## ordered Ga<sub>0.25</sub>Al<sub>0.75</sub>As [P3m1], neutral gallium-on-arsenic antisite defect (Ga<sub>As</sub>) (site 7 of 8), 64-atom supercell, elemental reference states
r2SCAN+D4 results
remark: doubtful: it includes the strain energy of another functional's geometry
formation energy: 3.12 eV